In2IrO6 (Pnnm); r²SCAN; elastic modulus c$_{11}$: 105 GPa; elastic modulus c$_{12}$: 89.3 GPa; elastic modulus c$_{13}$: 105 GPa; elastic modulus c$_{22}$: 265 GPa; elastic modulus c$_{23}$: 112 GPa; elastic modulus c$_{33}$: 215 GPa
Bi3TeSe3 (P21/m); r²SCAN+rVV10; per-atom electron population of the occupied Bi(6s) states: 2.0; E$_{F}$-referenced center of mass of the occupied Bi 6s partial DOS: -11.36 eV; per-atom electron population of the occupied Bi(6p) states: 2.5; per-atom electron population of the occupied Te(5s) states: 1.9; E$_{F}$-referenced center of mass of the occupied Te 5s partial DOS: -11.86 eV; per-atom electron population of the occupied Te(5p) states: 4.3
BaF$_{4}$ (P2$_{1}$/m, #11); r²SCAN; average QTAIM atomic volume of Ba: 22.3 Å³; average QTAIM atomic volume of F: 12.0 Å³
La$_{2}$IrPdC (P4/mmm, #123); r²SCAN; real part of the dielectric function at 633 nm: -1.6; imaginary permittivity ε″ at 633 nm: 18
LuUCu$_{4}$Si$_{4}$ (P4/mmm, #123); r²SCAN; Si–Si nearest-neighbor distance: 2.33 Å; Cu–Si nearest-neighbor distance: 2.34 Å; Lu–Si nearest-neighbor distance: 3.02 Å; U–Si nearest-neighbor distance: 3.03 Å
K3Sc3ZrSe8 (R-3m); r²SCAN+rVV10 shifted to the HSE06 gap; ordinary refractive index at 589 nm: 3.04; refractive index n$_{c}$ at 589 nm: 2.49
Fe3Zn (Cmmm); r²SCAN; hyperbolic window width: 0.15 eV; average interband ε₂ between 800 and 2500 nm: 49
Eu(H2PO4)2 (P1); r²SCAN+rVV10; conduction-band density-of-states effective mass: 0.31 m₀; N$_{c}$ at 300 K: 4.4e+18 per cm³; energy difference from the first conduction band to the next with the same spin: 1.69 eV; separation between the spin-up and spin-down conduction band minima: 0.14 eV; density of states effective mass of holes: 45 m₀; effective density of states in the valence band at 300 K: 7.6e+21 per cm³
UAuSb$_{2}$ (P4/nmm, #129); r²SCAN; Au–Sb nearest-neighbor distance: 2.88 Å; Sb–Sb nearest-neighbor distance: 3.12 Å; U–Sb nearest-neighbor distance: 3.21 Å
Li3MnN2 (Cmcm); r²SCAN; V/N: 11 Å3/atom
Ca$_{3}$GaN$_{3}$ (P6$_{3}$/m, #176); r²SCAN; per-atom electron population of the occupied Ga(4s) states: 0.9; barycentre of the filled part of the Ga 4s band referenced to the valence band edge E$_{v}$: -7.25 eV; per-atom electron population of the occupied Ga(4p) states: 1.5; barycentre of the filled part of the Ga 4p band referenced to the valence band edge E$_{v}$: -3.57 eV; per-atom electron population of the occupied N(2p) states: 4.6; barycentre of the filled part of the N 2p band referenced to the valence band edge E$_{v}$: -1.27 eV
Mg$_{5}$PtZn$_{4}$ (P4/mmm, #123); r²SCAN; density of states at the Fermi level with spin-orbit coupling: 0.28 per eV per atom; SOC-corrected cohesive energy: 2.20 eV per atom
CuSbSe$_{2}$ (R3m, #160); r²SCAN+rVV10; magnitude of C$_{Q}$(Sb): 0.563 MHz; highest nuclear quadrupole resonance frequency of antimony: 0.169 MHz
MgPSe$_{2}$S (C2/m, #12); r²SCAN+rVV10; bulk modulus K: 29 GPa
FeMoSbO$_{6}$ (P4$_{2}$nm, #102); r²SCAN+U; conduction-band density-of-states effective mass: 15 m₀; N$_{c}$ at 300 K: 1.5e+21 per cm³; energy difference from the first conduction band to the next with the same spin: 0.00 eV; valence-band hole effective mass: 22 m₀; density of states effective mass of holes: 22 m₀; effective density of states in the valence band at 300 K: 2.5e+21 per cm³
Al4Mn3O12Y (No. 204); r²SCAN+U; largest on-site spin moment (sphere-integrated): 3.37 μ_B